DFT results

formula, symmetry, method, remark, energy of mixing from CdFe2Sb2P6O24 and CdCo2Sb2P6O24 in the R-3 structure [meV/atom]
rhombohedral CdFeCoSb₂P₆O₂₄, R3, PBE+U, doubtful: it includes the strain energy of another functional's geometry, 0.011